Within r2SCAN+SOC, the hafnium titanium aluminum carbide HfTi5AlC3 [R3m] is found to have a density of electronic states g(E) within roughly 0.4 eV on either side of the Fermi level of 0.468 states/eV per atom. the Ca-Mg-Co compound CaMg2Co9 [R-3m] was studied in PBEsol, where its density of electronic states g(E) within roughly 0.4 eV on either side of the Fermi level equals 1.189 states/eV per atom, its spin polarization P close to the Fermi level equals -64.88 % and its highest spin moment of any atom equals 1.680 μB. Within r2SCAN, Ag substituting for Pt (site 1 of 3) in Na3Pt10Si5 [R32] (1 in 20) is found to have a density of electronic states g(E) within roughly 0.4 eV on either side of the Fermi level of 0.285 states/eV per atom. Within MS1, a vanadium-for-niobium substitution in BNb4Si [P4/mcc] (1 out of 16) (remark: doubtful: the cells may differ in a second way, such as a distortion that only some of them made, so their differences needn't come from the stated change) is found to have a density of electronic states g(E) within roughly 0.4 eV on either side of the Fermi level of 0.500 states/eV per atom. Within optB88-vdW, an indium-for-zinc substitution in Ba-Pt-Zn compound BaPtZn [P63/mmc] (1 out of 12) is found to have a density of electronic states g(E) within roughly 0.4 eV on either side of the Fermi level of 0.468 states/eV per atom. Within HSE06, the Ta-W-Mo compound Ta3W3Mo [R3m] is found to have a density of electronic states g(E) within roughly 0.4 eV on either side of the Fermi level of 0.535 states/eV per atom. A tungsten-for-titanium substitution in scandium titanium tantalum nitride Sc3Ti2TaN6 [C2/m] (1 out of 6) was studied in PBEsol, where its density of electronic states g(E) within roughly 0.4 eV on either side of the Fermi level equals 0.325 states/eV per atom. Within PBEsol, a neutral aluminum-on-zinc antisite defect in Mg-Zn-Al compound Mg2Zn3Al [R-3m] (supercell of 24 atoms) is found to have a density of electronic states g(E) within roughly 0.4 eV on either side of the Fermi level of 0.343 states/eV per atom. Within r2SCAN, a neutral vacancy on the barium sublattice (site 1 of 2) in barium zirconium ruthenium oxide Ba3ZrRu2O9 [P63/mmc] (supercell of 30 atoms) is found to have a density of electronic states g(E) within roughly 0.4 eV on either side of the Fermi level of 0.453 states/eV per atom. Within OFR2, a manganese-for-titanium substitution in Ti-Nb-Ru compound TiNb2Ru3 [P4/mmm] (1 out of 4) is found to have a density of electronic states g(E) within roughly 0.4 eV on either side of the Fermi level of 0.948 states/eV per atom, a spin polarization P close to the Fermi level of 6.18 %, a cell spin magnetic moment of 5.312 μB and a highest spin moment of any atom of 3.825 μB. Within r2SCAN+rVV10, the Mg-Ir-Zn compound MgIrZn2 [Fmmm] is found to have a density of electronic states g(E) within roughly 0.4 eV on either side of the Fermi level of 0.327 states/eV per atom. A neutral vacancy on the nickel sublattice in calcium nickel carbide Ca2NiC2 [P-3m1] (supercell of 30 atoms) was studied in r2SCAN, where its density of electronic states g(E) within roughly 0.4 eV on either side of the Fermi level equals 0.489 states/eV per atom. Hf2ZrNbN4 [P4/mmm] was studied in optPBE-vdW, where its density of electronic states g(E) within roughly 0.4 eV on either side of the Fermi level equals 0.395 states/eV per atom. Hf substituting for Ni in Ni [Fm-3m] (1 in 27) was studied in LDA, where its density of electronic states g(E) within roughly 0.4 eV on either side of the Fermi level equals 1.601 states/eV per atom, its spin polarization P close to the Fermi level equals -46.65 % and its highest spin moment of any atom equals 0.543 μB. TaWB2 [Pm] was studied in PBEsol, where its density of electronic states g(E) within roughly 0.4 eV on either side of the Fermi level equals 0.331 states/eV per atom and its mixing enthalpy with respect to Cmcm WB and Cmcm TaB equals -15.50 meV per atom. CaPtZnAl2 [I4mm] was studied in r2SCAN+D3(BJ)-ATM, where its density of electronic states g(E) within roughly 0.4 eV on either side of the Fermi level equals 0.447 states/eV per atom. Within r2SCAN, neutral interstitial nitrogen in Rh-Ni-Al compound Rh2NiAl [P4/mmm] (supercell of 32 atoms) is found to have a density of electronic states g(E) within roughly 0.4 eV on either side of the Fermi level of 0.833 states/eV per atom. A gallium-for-indium substitution (12-fold site) in Ba-Pt-In compound BaPt4In6 [P-6m2] (1 out of 18) was studied in r2SCAN+SOC, where its density of electronic states g(E) within roughly 0.4 eV on either side of the Fermi level equals 0.346 states/eV per atom. A neutral vacancy on the tungsten sublattice (site 3 of 3) in S9SeTa2W3 [R3m] (supercell of 45 atoms) was studied in r2SCAN+rVV10+SOC, where its density of electronic states g(E) within roughly 0.4 eV on either side of the Fermi level equals 0.314 states/eV per atom. the gold silver indium antimonide Au7AgIn2Sb2 [C2/m] was studied in PBEsol, where its density of electronic states g(E) within roughly 0.4 eV on either side of the Fermi level equals 0.388 states/eV per atom. A neutral iron-on-cobalt antisite defect (site 2 of 2) in Fe-Co compound Fe5Co3 [P4/mmm] (supercell of 32 atoms) was studied in PBEsol, where its density of electronic states g(E) within roughly 0.4 eV on either side of the Fermi level equals 0.684 states/eV per atom, its spin polarization P close to the Fermi level equals -23.01 %, its cell spin magnetic moment equals 73.02 μB and its highest spin moment of any atom equals 2.704 μB. the Mg-Zr-Al compound MgZr2Al [P4/mmm] was studied in r2SCAN+SOC, where its density of electronic states g(E) within roughly 0.4 eV on either side of the Fermi level equals 0.730 states/eV per atom. Substitutional aluminum in hcp cobalt (1 out of 36) was studied in r2SCAN+rVV10, where its density of electronic states g(E) within roughly 0.4 eV on either side of the Fermi level equals 0.834 states/eV per atom, its spin polarization P close to the Fermi level equals -65.53 % and its highest spin moment of any atom equals 1.834 μB. Within HSE12s, a manganese-for-silicon substitution in D88 Si3Zr5 (1 out of 12) is found to have a density of electronic states g(E) within roughly 0.4 eV on either side of the Fermi level of 0.418 states/eV per atom, a spin polarization P close to the Fermi level of -4.12 %, a cell spin magnetic moment of 4.59 μB and a highest spin moment of any atom of 4.494 μB.